First-principles data

Ta4Nb4AsP7 (Cm), neutral Ta-on-Nb antisite (site 3 of 4), 32-atom cell; r²SCAN+SOC; electronic DOS in a window of about ±0.4 eV centered on the Fermi energy 0.181 states/eV per atom
AlSnV6 (Pm-3), neutral vacant tin site, 32-atom supercell; HSEsol; electronic DOS in a window of about ±0.4 eV centered on the Fermi energy 1.048 states/eV per atom
ZrSiP2 (P1), As substituting for P (next to 1 Si), 1 in 14; r²SCAN+SOC; electronic DOS in a window of about ±0.4 eV centered on the Fermi energy 0.076 states/eV per atom
SrMg2Sn2 (P4/nmm), neutral Mg vacancy (4-fold site), 30-atom cell; r2SCAN; electronic DOS in a window of about ±0.4 eV centered on the Fermi energy 0.300 states/eV per atom
Ba2FeNbO6 (P4/mmm), Hf substituting for Nb, 1 in 4; PBEsol (remark: not the ground state); electronic DOS in a window of about ±0.4 eV centered on the Fermi energy 0.212 states/eV per atom; spin polarisation near the Fermi level -42.15 %; largest on-site spin moment 3.435 Bohr magnetons
La2Ru5Si4 (Fmmm), neutral silicon self-interstitial, 33-atom supercell; r²SCAN+SOC (remark: doubtful: the average over energy may be far from the value at the Fermi level itself, and can even change the other way); electronic DOS in a window of about ±0.4 eV centered on the Fermi energy 0.320 states/eV per atom
Ga4Ni8Sc2TaZr (Imm2); HSE06; electronic DOS in a window of about ±0.4 eV centered on the Fermi energy 0.460 states/eV per atom; mixing energy relative to ScZrNi4Ga2 and ScTaNi4Ga2 in the P-6m2 structure 1.084 meV/atom
Au5MgPd2 (Pbam); AM05; electronic DOS in a window of about ±0.4 eV centered on the Fermi energy 0.286 states/eV per atom
AgPtW (P4/nmm); SCAN+rVV10; electronic DOS in a window of about ±0.4 eV centered on the Fermi energy 0.402 states/eV per atom
Ge3TiVZr3 (P-31m), substitutional antimony on the germanium site, on 1 of 12 sublattice sites; MS-PBEl; electronic DOS in a window of about ±0.4 eV centered on the Fermi energy 0.570 states/eV per atom
Pd2PtRu3Si3 (Pm), neutral ruthenium-on-silicon antisite defect (site 3 of 3), 36-atom supercell; PBEsol; electronic DOS in a window of about ±0.4 eV centered on the Fermi energy 0.709 states/eV per atom
Ge7Si2Sn3 (C2), neutral vacant germanium site (site 4 of 6), 36-atom supercell; r2SCAN; electronic DOS in a window of about ±0.4 eV centered on the Fermi energy 0.163 states/eV per atom
B2FeW2 (P4/mbm), substitutional carbon on the boron site, on 1 of 12 sublattice sites; r2SCAN; electronic DOS in a window of about ±0.4 eV centered on the Fermi energy 0.423 states/eV per atom; spin polarisation near the Fermi level -4.73 %; net spin magnetic moment per cell 12.52 Bohr magnetons; largest on-site spin moment 2.026 Bohr magnetons
GaGe4Rh3Y2 (P-4m2), neutral gallium-on-rhodium antisite defect (5-fold site), 30-atom supercell; HISS; electronic DOS in a window of about ±0.4 eV centered on the Fermi energy 0.281 states/eV per atom
CHfNZr (P4mm), neutral vacant hafnium site (next to 4 C and 2 N), 48-atom supercell; SCAN+rVV10; electronic DOS in a window of about ±0.4 eV centered on the Fermi energy 0.217 states/eV per atom
Cu2HgS2SnTe2 (C2), substitutional magnesium on the copper site, on 1 of 8 sublattice sites; r²SCAN+SOC; electronic DOS in a window of about ±0.4 eV centered on the Fermi energy 0.213 states/eV per atom
SrPtCuZn (R3m), neutral Sr interstitial, 32-atom cell; HISS; electronic DOS in a window of about ±0.4 eV centered on the Fermi energy 0.311 states/eV per atom
Ba2MoO6Ti (Fm-3m); HSE06 (remark: doubtful); electronic DOS in a window of about ±0.4 eV centered on the Fermi energy 0.361 states/eV per atom
Cu3Pd2 (C2/m); HSE06; electronic DOS in a window of about ±0.4 eV centered on the Fermi energy 0.217 states/eV per atom
Nb3Ta13 (Amm2); PBEsol; electronic DOS in a window of about ±0.4 eV centered on the Fermi energy 1.294 states/eV per atom
Mg19Sn2In3 (P1), close pair; PBEsol; electronic DOS in a window of about ±0.4 eV centered on the Fermi energy 0.425 states/eV per atom
ScMnAsO (P4/nmm); r2SCAN; electronic DOS in a window of about ±0.4 eV centered on the Fermi energy 0.471 states/eV per atom; spin polarisation near the Fermi level 18.11 %; largest on-site spin moment 3.526 Bohr magnetons
NaCl-type InTe; MN12-SX; electronic DOS in a window of about ±0.4 eV centered on the Fermi energy 0.433 states/eV per atom
Y4SiSeS2 (P2/m), neutral S vacancy (site 1 of 2), 32-atom cell; r²SCAN-L; electronic DOS in a window of about ±0.4 eV centered on the Fermi energy 0.364 states/eV per atom
UCu2Ge2 (I4/mmm); PBEsol; electronic DOS in a window of about ±0.4 eV centered on the Fermi energy 1.381 states/eV per atom; spin polarisation near the Fermi level 72.38 %; largest on-site spin moment 2.140 Bohr magnetons [expt.: ordered moment 1.6 μB (ThCr2Si2 type, for U)]
CoS (P-3m1), Fe substituting for Co, 1 in 18; r2SCAN; electronic DOS in a window of about ±0.4 eV centered on the Fermi energy 0.633 states/eV per atom
AlC2Zr3 MAX phase (P63/mmc), substitutional magnesium on the zirconium site (6-fold site), on 1 of 24 sublattice sites; PBEsol; electronic DOS in a window of about ±0.4 eV centered on the Fermi energy 0.322 states/eV per atom
Al2AuBaGe (I4mm), substitutional arsenic on the germanium site, on 1 of 5 sublattice sites; HSE06; electronic DOS in a window of about ±0.4 eV centered on the Fermi energy 0.260 states/eV per atom
Cu7Ni2 (P-62m), substitutional palladium on the copper site (13-fold site), 4.76% Pd-doped; r²SCAN+rVV10; electronic DOS in a window of about ±0.4 eV centered on the Fermi energy 0.647 states/eV per atom
Pt3Sr (R-3m), neutral vacant platinum site (site 1 of 3), 36-atom supercell; r2SCAN; electronic DOS in a window of about ±0.4 eV centered on the Fermi energy 0.565 states/eV per atom
CsCuF3 (I4/mcm), neutral hydrogen interstitial, 30-atom supercell; PBEsol; electronic DOS in a window of about ±0.4 eV centered on the Fermi energy 0.270 states/eV per atom
Mg3RhPt2 (P-3m1); LDA; electronic DOS in a window of about ±0.4 eV centered on the Fermi energy 0.247 states/eV per atom